{"formula": "monoclinic Te₆WZr₂", "sg": "C2/m, no. 12", "xc": "PET-OMat-S (machine-learned potential)", "remark": "doubtful: it includes the strain energy of another functional's geometry", "formation energy [eV/atom]": -0.5}